Calculated properties

dangling bond on nitrogen bridging two silicon atoms, with hydrogen introduced, near the interface of a Si2N2O film on (001)-oriented Si, 0.4 Å into the amorphous Si2N2O from interface 1 | r²SCAN (remark: one site in one model; the defect moves or rebonds away from this site; a lower structure may be missing; not checked against measurements) | binding energy (positive if bound) relative to interstitial H 4.5 Å into the amorphous Si2N2O (Fermi level at mid-gap of Si) 0.04 eV | binding energy (positive if bound) relative to interstitial H 4.5 Å into the amorphous Si2N2O (Fermi level at the CBM of Si) 0.41 eV